| compound | system | functional | remark | result |
|---|---|---|---|---|
| amorphous In-Zn oxide (In:Zn = 2:1) | O atom (bonded to 2 In and 2 Zn; 3.16 Å from the defect) at interstitial H (charge -1; as H on metal; nearest metals Zn at 1.7 Å, In at 1.9 Å, Zn at 2.8 Å, Zn at 3.0 Å and Zn at 3.4 Å) | HSE06 on r2SCAN geometries | such values missed their lab check; a learned potential made the glass; usually not the lowest form at this charge; includes a lasting rearrangement of the glass | quadrupole coupling C_Q of ¹⁷O -1.92 MHz |
| bare Ru(0001) | surface Ru atom (bonded to 9 Ru, and to 2 C of the adsorbate; level with the adsorbate-free surface's top heavy atom; one of 3 alike) beside intact adsorbed NiCp2, coverage 0.99 per nm² | PBEsol ΔSCF on r2SCAN+rVV10 geometries | its lab check passed, but had no case like this; partly dissociated, with a bond stretched by over 18% | core-level Ru 3d5/2 binding energy (from the Fermi level, calibrated to one measured line) 279.73 eV; core-level Ru 3d5/2 binding-energy shift (relative to the substrate's own line) -0.26 eV |
| molybdenum cluster (n = 5) on a bare monoclinic-phase WO3(001) substrate | lowest-energy geometry found, no chemical reaction with the support | rev-vdW-DF2 | the same calculation in r2SCAN+rVV10 missed its lab check; an atom lies within the surface; includes the cost of raising sunken adatoms to the surface; rests on an intact structure that is metastable against reacting with the surface | binding energy per atom against isolated adatoms (positive if bound) -0.14 eV |
| O vacancy with added 2 H near the interface of SiO2 on Si0.5Ge0.5(001) strained to Si | 0.3 angstroms inside the Si0.5Ge0.5 from interface 1 | HISS | one site in one model; shallow levels aren't counted | stable charge across the gap of Si0.5Ge0.5 0.00 e |